Computed values

We ran HSE06 on NaLiBe2P2 (sodium lithium beryllium phosphide) [P-3m1] and found that its lattice constant a is 3.642 Å, its lattice constant c is 8.042 Å, its density is 1.975 g/cm³, its mean distance to the nearest neighbour is 2.367 Å and its mean distance from Na to its 12 nearest neighbours is 3.069 Å.

We ran r²SCAN on TaMoB2 (tantalum molybdenum boride) [C2] and found that its lattice constant a is 3.226 Å, its lattice constant b is 8.557 Å, its lattice constant c is 3.117 Å, its density is 11.53 g/cm³, its mean distance to the nearest neighbour is 2.111 Å and its mean distance from Mo to its 7 nearest neighbours is 2.387 Å.

When SiSe2 [I-42d] is calculated with r²SCAN, the lattice constant a is 5.887 Å, the lattice constant c is 9.148 Å, the density is 3.897 g/cm³, the mean distance to the nearest neighbour is 2.289 Å, the shortest distance from Se to its first shell of neighbours is 2.289 Å and the longest distance from Se to its first shell of neighbours is 2.289 Å. As measured, SiSe2 (Ibam) has a density of 3.65 g/cm³.

We ran r²SCAN on InGa2As2Sb [Cm] and found that its lattice constant a is 18.46 Å, its lattice constant b is 4.221 Å, its lattice constant c is 8.475 Å, its density is 5.440 g/cm³, its mean distance to the nearest neighbour is 2.536 Å and its β of the conventional cell is 103.5 °.

We ran r²SCAN on LaHg3Si (lanthanum mercury silicide) [Fmm2] and found that its lattice constant a is 6.381 Å, its lattice constant b is 6.410 Å, its lattice constant c is 11.57 Å, its density is 10.79 g/cm³, its mean distance to the nearest neighbour is 2.769 Å and its mean distance from Hg to its 4 nearest neighbours is 2.790 Å.

When ordered Mg0.5Zn0.5S [R3m] is calculated with r²SCAN, the lattice constant a is 3.901 Å, the lattice constant c is 19.16 Å, the density is 3.034 g/cm³, the mean distance to the nearest neighbour is 2.362 Å, the shortest distance from Mg to its first shell of neighbours is 2.408 Å and the longest distance from Mg to its first shell of neighbours is 2.450 Å.

We ran r²SCAN on K3ZnF6 (potassium zinc fluoride) [P-1] (-3% (001) biaxial strain) and found that its lattice constant a is 5.808 Å, its lattice constant b is 5.815 Å, its lattice constant c is 6.422 Å, its density is 3.096 g/cm³, its mean distance to the nearest neighbour is 2.134 Å and its shortest distance from F to its first shell of neighbours is 1.916 Å.

When FeGe2 (iron germanide) [I4/mcm] (uniaxial [001] strain of -2.4%) is calculated with r²SCAN, the lattice constant a is 5.948 Å, the lattice constant c is 4.791 Å, the density is 7.880 g/cm³, the mean distance to the nearest neighbour is 2.498 Å, the shortest distance from Fe to its first shell of neighbours is 2.395 Å and the longest distance from Fe to its first shell of neighbours is 2.550 Å. Experiment gives unstrained FeGe2 (tetragonal, I4/mcm) a = 5.9, c = 4.94 Å and a density of 7.7 g/cm³.